First-principles data

surface-hydroxylated m-HfO2(001) (7.6 OH_br/nm²), surface Hf atom (bonded to 6 O, and to N of the adsorbate; 1.1 Å below the adsorbate-free surface's top heavy atom) beside intact adsorbed HNMe2, adsorbed at an areal density of 0.95/nm² by HSE06 ΔSCF on r2SCAN+rVV10 geometries (remark: its lab check passed, but had no case like this; less sure for a transition metal in a compound) -> core-level Hf 4f7/2 binding-energy shift (relative to the substrate's own line) -0.02 eV